## tetragonal BaCu2Zn9 (I4_1/amd, no. 141)
r2SCAN results
width of the photon-energy range with hyperbolic dispersion: 0.00 eV
average interband contribution to Im(ε) in the 800–2500 nm range: 51

## tetragonal CuAuGa (P4_2/mmc, no. 131)
r2SCAN results
width of the photon-energy range with hyperbolic dispersion: 0.00 eV
average interband contribution to Im(ε) in the 800–2500 nm range: 29

## tetragonal CaAuGa5 (P4/mmm, no. 123)
r2SCAN results
width of the photon-energy range with hyperbolic dispersion: 0.00 eV
average interband contribution to Im(ε) in the 800–2500 nm range: 46

## SrZn11 (I41/amd)
r2SCAN results
width of the photon-energy range with hyperbolic dispersion: 0.00 eV
average interband contribution to Im(ε) in the 800–2500 nm range: 56

## tetragonal AgZn2In2 (P4/mbm, no. 127)
r2SCAN results
width of the photon-energy range with hyperbolic dispersion: 0.00 eV
average interband contribution to Im(ε) in the 800–2500 nm range: 60

## monoclinic La2YZrAs4 (P2/m, no. 10)
r2SCAN+rVV10 results
width of the photon-energy range with hyperbolic dispersion: 0.00 eV
average interband contribution to Im(ε) in the 800–2500 nm range: 3.3

## monoclinic Mg8NiZn2 (C2/m, no. 12)
r2SCAN results
width of the photon-energy range with hyperbolic dispersion: 0.00 eV
average interband contribution to Im(ε) in the 800–2500 nm range: 44

## monoclinic Sc2ZrAg6 (C2/m, no. 12)
r2SCAN results
width of the photon-energy range with hyperbolic dispersion: 0.00 eV
average interband contribution to Im(ε) in the 800–2500 nm range: 33

## orthorhombic Ti3AsN (Cmcm, no. 63)
r2SCAN results
width of the photon-energy range with hyperbolic dispersion: 0.00 eV
average interband contribution to Im(ε) in the 800–2500 nm range: 42

## tetragonal Y2Cu3Ga5 (P-4m2, no. 115)
r2SCAN results
width of the photon-energy range with hyperbolic dispersion: 0.00 eV
average interband contribution to Im(ε) in the 800–2500 nm range: 26

## Sr2Pd4AuSn3 (P-4m2)
r2SCAN results
width of the photon-energy range with hyperbolic dispersion: 0.00 eV
average interband contribution to Im(ε) in the 800–2500 nm range: 33

## rhombohedral NiPd2Ge4 (R-3m, no. 166)
r2SCAN results
width of the photon-energy range with hyperbolic dispersion: 0.00 eV
average interband contribution to Im(ε) in the 800–2500 nm range: 37

## tetragonal YSc2Al3 (P4/mmm, no. 123)
r2SCAN results
width of the photon-energy range with hyperbolic dispersion: 0.00 eV
average interband contribution to Im(ε) in the 800–2500 nm range: 24

## BaPdAgSn2 (I-4m2)
r2SCAN results
width of the photon-energy range with hyperbolic dispersion: 0.00 eV
average interband contribution to Im(ε) in the 800–2500 nm range: 16

## MgRh3B (P63/mmc)
r2SCAN results
width of the photon-energy range with hyperbolic dispersion: 0.00 eV
average interband contribution to Im(ε) in the 800–2500 nm range: 41

## monoclinic Y3Cu2Ag4 (C2/m, no. 12)
r2SCAN results
width of the photon-energy range with hyperbolic dispersion: 0.00 eV
average interband contribution to Im(ε) in the 800–2500 nm range: 43